DFT results

rhombohedral TiS2 in R3m, rhombohedral
functional: r²SCAN+rVV10
mass density: 3.19 g/cm³
formation energy ΔEcp relative to the most competing phases: 167 meV/atom
cohesive energy: 5.02 eV per atom
lab value: TiS2 (P-3m1): density = 3.22 g/cm³ (approximate), cohesive energy = 4.94 eV per atom (heats of formation)

tetragonal LaIr2B2C in I4/mmm, tetragonal
functional: PBEsol
mass density: 11.96 g/cm³
formation energy ΔEcp relative to the most competing phases: 46 meV/atom
Fermi-level density of states: 0.38 per eV per atom

Ti2MnPdSb2 in R3m
functional: r2SCAN
mass density: 7.21 g/cm³
formation energy ΔEcp relative to the most competing phases: 30 meV/atom
cohesive energy: 4.16 eV per atom
Fermi-level density of states: 0.36 per eV per atom

orthorhombic Y4CoCu3 in Pmm2, orthorhombic
functional: r2SCAN
mass density: 5.92 g/cm³
formation energy ΔEcp relative to the most competing phases: 28 meV/atom
cohesive energy: 4.29 eV per atom
Fermi-level density of states: 0.68 per eV per atom

monoclinic ScMoO2 in P21/m, monoclinic, spin-paired calculation
functional: r2SCAN
mass density: 5.34 g/cm³
cohesive energy: 6.44 eV per atom
Fermi-level density of states: 0.07 per eV per atom

BaSm2Se4 in Pnma
functional: r²SCAN+rVV10
mass density: 6.01 g/cm³
formation energy ΔEcp relative to the most competing phases: -34 meV/atom
lab value: density = 6 g/cm³ (CaFe2O4 type, pycnometry)

orthorhombic ScAl3N4 in Amm2, orthorhombic
functional: r²SCAN+rVV10
mass density: 3.32 g/cm³
formation energy ΔEcp relative to the most competing phases: 208 meV/atom
cohesive energy: 5.94 eV per atom

triclinic Y6Bi17MoO36 in P1, triclinic
functional: r2SCAN
mass density: 7.63 g/cm³
formation energy ΔEcp relative to the most competing phases: 118 meV/atom
cohesive energy: 4.74 eV per atom

ordered inverse spinel MgIn2O4 in P4122, tetragonal
functional: r²SCAN+rVV10
mass density: 6.09 g/cm³
formation energy ΔEcp relative to the most competing phases: 31 meV/atom
cohesive energy: 4.83 eV per atom

triclinic Ag5Se3 in P-1, triclinic
functional: r2SCAN
mass density: 7.46 g/cm³
formation energy ΔEcp relative to the most competing phases: 45 meV/atom
cohesive energy: 2.82 eV per atom
Fermi-level density of states: 0.31 per eV per atom

Tc3FeGa4 in P4/mmm
functional: r2SCAN
mass density: 9.37 g/cm³
formation energy ΔEcp relative to the most competing phases: 211 meV/atom
cohesive energy: 4.38 eV per atom
Fermi-level density of states: 0.64 per eV per atom

orthorhombic BaSr7Mn2Ti6O24 in Amm2, orthorhombic
functional: r²SCAN+U
mass density: 5.38 g/cm³
formation energy ΔEcp relative to the most competing phases: 15 meV/atom

Cu3VSe4 in P-43m
functional: r2SCAN
mass density: 5.32 g/cm³
cohesive energy: 3.88 eV per atom

orthorhombic CdSiN2 in Pna21, orthorhombic
functional: r2SCAN
mass density: 5.90 g/cm³
formation energy ΔEcp relative to the most competing phases: 17 meV/atom
cohesive energy: 4.56 eV per atom

monoclinic Al48Ge11O94(CO2) in C2/m, monoclinic
functional: r2SCAN
mass density: 3.92 g/cm³
formation energy ΔEcp relative to the most competing phases: 55 meV/atom
cohesive energy: 6.08 eV per atom

tetragonal CsSn2Br5 in I4/mcm, tetragonal
functional: r²SCAN+rVV10
mass density: 4.73 g/cm³
formation energy ΔEcp relative to the most competing phases: -21 meV/atom
cohesive energy: 3.07 eV per atom

cubic Cd3ZnSe4 in P-43m, cubic
functional: r2SCAN
mass density: 5.49 g/cm³
formation energy ΔEcp relative to the most competing phases: 9 meV/atom
cohesive energy: 2.63 eV per atom

Y2AlTe in Cmcm
functional: r2SCAN
mass density: 5.05 g/cm³
formation energy ΔEcp relative to the most competing phases: -19 meV/atom
cohesive energy: 4.59 eV per atom
Fermi-level density of states: 0.61 per eV per atom

hexagonal PtSn
functional: r2SCAN
mass density: 12.82 g/cm³
formation energy ΔEcp relative to the most competing phases: -84 meV/atom
Fermi-level density of states: 0.34 per eV per atom
lab value: density = 13.18 g/cm³ (niggliite, nickeline group)

triclinic Ag16Hg7AuGe8O32 in P1, triclinic
functional: r2SCAN
mass density: 7.76 g/cm³
formation energy ΔEcp relative to the most competing phases: 69 meV/atom
cohesive energy: 3.50 eV per atom

orthorhombic Sc3CS2 in Immm, orthorhombic
functional: r2SCAN
mass density: 3.63 g/cm³
formation energy ΔEcp relative to the most competing phases: 36 meV/atom
cohesive energy: 6.01 eV per atom
Fermi-level density of states: 0.28 per eV per atom

tetragonal Ni2MnGe in I4/mmm, tetragonal
functional: r2SCAN
mass density: 8.43 g/cm³
formation energy ΔEcp relative to the most competing phases: 18 meV/atom
cohesive energy: 4.40 eV per atom
Fermi-level density of states: 0.38 per eV per atom

tetragonal BaRh2P2 in I4/mmm, tetragonal
functional: r2SCAN
mass density: 6.78 g/cm³
formation energy ΔEcp relative to the most competing phases: -95 meV/atom
cohesive energy: 5.04 eV per atom
Fermi-level density of states: 0.66 per eV per atom

Rb2CuTaS4 in Fddd
functional: r2SCAN
mass density: 3.95 g/cm³
formation energy ΔEcp relative to the most competing phases: -13 meV/atom
cohesive energy: 4.41 eV per atom